Simulation summary

With r²SCAN, we obtain for Zn at the Ru(0001)/TiN(111) coincidence interface with Ti-terminated TiN (one solute atom per 1.01 nm², matched at 16:13 surface cells, rotated by 13.9°, TiN strained by 0.3% and 0.3%) (remark: this method missed its lab check; an idealized interface, with no sites tried inside the TiN; the conductor would break within itself first) a Δ(2γ_int) per solute atom in the Rice-Wang model, solute on the TiN fracture surface (negative = embrittling) of -0.21 eV and a ΔW_sep (solute on the TiN fracture surface) of -0.03 J/m2.

With RPBE on r²SCAN+rVV10 geometries, we obtain for a tetragonal KNbO₃(001) thin film (space group P4mm) with aluminum (001) top and bottom electrodes shorted together (17 cation planes thick, ending in NbO2, fcc Al strained to fit the film, abrupt single-domain model) (remark: the same calculation in r2SCAN+rVV10 missed its lab check; sensitive to the k-mesh; carriers spilled into the film in r2SCAN+rVV10, so barriers and fields reflect a pinned band edge, not the interface; includes any change in the interface's bonding) a ferroelectric modulation of the electron barrier height (polarisation away from minus towards the electrode) of -0.02 eV.

With r²SCAN, we obtain for the hydrogen-vacancy pair (Hᵢ–V_S) in tungstenite (tungsten disulfide) (P6₃/mmc, #194) (2H polytype, at the measured lattice, charge +1, C3v symmetry, local vibrational mode: the 2nd highest of 2, 2-fold degenerate) a harm. freq. of 828 1/cm, a harmonic vibrational frequency ω calculated with the smaller number of displacements used for comparing DFT functionals of 834 1/cm and a wavenumber ν̃ in the harmonic approximation for ²H on the defect's H site of 587 1/cm.

With r²SCAN+rVV10, we obtain for one NH3 molecule in fluorosilicate glass (SiOF) with 7% F (modelled as Si36F8O68) (remark: not checked against measurements; the glass is a bond-switching model; in some cells a lower path may be missing) a median percolation barrier for permeation through 5 glass cells, each measured from the free gas of 0.19 eV, an activation energy for permeation with ZPE correction (peak of the most favourable route through the glass, measured from the free gas, median across 5 cells) of 0.31 eV, an activation energy for diffusion, from the most stable site to the top of the easiest path through the glass (median of 5 cells) of 0.72 eV and an activation energy for diffusion with ZPE correction (peak of the most favourable route through the glass, measured from the lowest-energy site, median across 5 cells) of 0.68 eV.

Calculations on a surface Hf atom (bonded to 6 O, and to O of the adsorbate; 1.8 Å below the adsorbate-free surface's top heavy atom) beside intact adsorbed BuOH on hydroxylated monoclinic HfO₂(1̄11) surface (2.3 terminal OH/nm², 2.3 bridging OH/nm²) (coverage 0.76 per nm²) with PBEsol ΔSCF on r²SCAN+rVV10 geometries (remark: its lab check passed, but had no case like this; its calibration, in a metal, may not carry over; less sure for a transition metal in a compound) yield a Hf 4f7/2 core ionization energy (relative to the vacuum level of the surface with no adsorbate, calibrated using one experimental peak) of 21.11 eV.

Calculations on gaseous SiBr4⁺ (doublet, cation of: silicon tetrabromide) with ωB97X-D3(BJ) yield a Hirshfeld atomic charge of Si of 0.32 e, a Hirshfeld q_min(Br) of 0.10 e, a most positive bromine Hirshfeld atomic charge of 0.25 e, a Hirshfeld spin density on Si of 0.01, a minimum Br atomic spin population (Hirshfeld) of 0.00 and a maximum Hirshfeld Nα − Nβ on one Br atom of 0.50.

With r²SCAN ΔSCF on r²SCAN+rVV10 geometries, we obtain for a C atom (bonded to 3 H and Si; one of 2 alike) of intact adsorbed SiMe2Cl2 on bare Si(100), with buckled dimers (p(2×2)) (coverage 0.85 per nm²) (remark: its lab check passed, but had no case like this; at best metastable, as a reacted form is lower) a C 1s core ionization energy (relative to the vacuum level of the surface with no adsorbate, calibrated using one experimental peak) of 289.89 eV.

With transition-state theory on HSE06-D3(BJ)//r²SCAN+rVV10, we obtain for the reaction O-H* + Ru(PhEt)(Et-chd) → O-Ru(PhEt)(Et-chd·H)* (Ru(PhEt)(Et-chd) = (1-ethyl-1,4-cyclohexadiene)(ethylbenzene)ruthenium) at a full inhibitor layer of butylphosphonic acid (bound by BuPO3H2 + OH* → PC4H10O3* + H2O; 0.7 per nm²) on model SiOCH: methylated a-SiO₂, 2.8 Si-CH₃ nm⁻², 1.4 OH nm⁻² (1.45 nm² cell, gas at 10 Pa) (remark: not checked against measurements; one patch of a glass that a learned potential made; the slab may have a lower form; with estimated vibrations) an Arrhenius parameter Ea for the rate constant from the adsorbed state at 250 °C of 2.02 eV, a log10 of the forward rate constant from the adsorbed state (s⁻¹) at 250 °C of -6.9, a decadic logarithm of the reverse reaction rate constant, k in s⁻¹, at 250 °C of 5.7 and a lg(rf / s⁻¹) per site, reverse reaction excluded, T = 250 °C of -13.0.